Calculated properties

A two-dimensional (2D) nanosheet of ordered W0.5Mo0.5Se2 was studied in GGA-PBEsol, where its conduction band minimum below the vacuum level equals 5.0 eV.

Within revPBE, the (100) surface plane of rutile VO2 (9.1 Å thick layer) (remark: doubtful: it includes the strain energy of another functional's geometry) is found to have a specific surface energy of 0.4 J/m².

A sheet of Zn2NCl (space group R3m) (1 layer) was studied in DFT-LDA (remark: doubtful: it includes the strain energy of another functional's geometry), where its E_f equals -0.4 eV/atom.

Within revPBE, Ti substituting for Zr in HfZrVN3 (space group P-3m1) (16.7% Ti) (remark: doubtful: the cells may differ in a second way, such as a distortion that only some of them made, so their differences needn't come from the stated change) is found to have a density of states N(E) averaged over approximately EF ± 0.4 eV of 0.470 states/eV per atom.